First-principles data

* NaLaTi2O6 [Imm2]: r²SCAN (remark: doubtful) hole eff. mass (directional harmonic avg.) 1.818 m₀
* Fe3NiB2 [Fmm2], uniaxial strain ε = -2% along [001]: DFT-LDA density of states within about 0.2 eV of the Fermi energy 0.839 states/eV per atom, spin polarization ratio near the Fermi energy -22.97 %, maximum atom-resolved spin moment 1.940 Bohr magnetons
* alpha-Ag3VO4, -0.75% biaxial strain parallel to (001): GGA-PBEsol hole eff. mass (directional harmonic avg.) 1.092 m₀, E(ε) − E(0) 0.264 meV per atom, mean in-plane stress (negative in compression) -0.412 GPa
* NbSi4C3Ge2 [P3m1], at p = 3 GPa: GGA-PBEsol ΔV/V_0 -2.123 %
* HfSnO4 [P21/m], +0.5% biaxial strain parallel to (010): PET-OMat-S (machine-learned potential) E(ε) − E(0) 0.441 meV per atom, mean in-plane stress (negative in compression) 1.160 GPa
* Ni3Zn3GaSb [Amm2], +2.4% biaxial strain parallel to (001): LAK density of states within about 0.2 eV of the Fermi energy 0.372 states/eV per atom
* In2AsSb [C222]: r²SCAN density of states within about 0.2 eV of the Fermi energy 0.393 states/eV per atom, mean Fermi velocity ⟨v_F⟩ 10.08 10⁵ m/s
* K6O2BrI [P4/mmm]: GGA-PBE hole eff. mass (directional harmonic avg.) 1.281 m₀, Voigt–Reuss–Hill shear modulus 12.64 GPa, VRH-averaged elastic modulus E 31.01 GPa, second-order elastic constant C11 39.46 GPa, second-order elastic constant C12 8.86 GPa
* SnSc2Se4, 2D sheet: rev-vdW-DF2 (remark: doubtful) conduction band minimum below the vacuum level 5.74 eV
* TaVSi2 [R-3m]: GGA-PBEsol density of states within about 0.2 eV of the Fermi energy 0.783 states/eV per atom, mean Fermi velocity ⟨v_F⟩ 3.567 10⁵ m/s
* AlBSb2 [R3m], at p = 3 GPa: GGA-PBEsol unit-cell parameter a 3.933 Å, unit-cell edge length c 20.13 Å, mass density 5.197 g/cc, mean nearest-neighbor separation 2.358 Å
* Sb2S3, sheet, -1% biaxial strain in its plane: GGA-PBEsol (remark: without LO-TO splitting) maximum zone-center phonon frequency (no LO-TO splitting) 297 cm⁻¹
* TiSi2TaC4 [P3m1]: GGA-PBE V/N 12.2 A^3/atom
* calcite-type InBO3 [R-3c], -3% biaxial strain in the (10-10) plane: HSE06@PBE theoretical minimum direct energy gap 5.366 eV
* PbBi2S2Te2 [R-3m]: DFT-LDA second-order elastic constant C44 35.70 GPa, ν_VRH 0.260
* Sr2TiRuO6 [I4/m], +0.8% biaxial strain in the (001) plane: GGA-PBEsol unit-cell parameter a 5.546 Å, unit-cell edge length c 7.750 Å, mass density 5.854 g/cc, mean nearest-neighbor separation 2.104 Å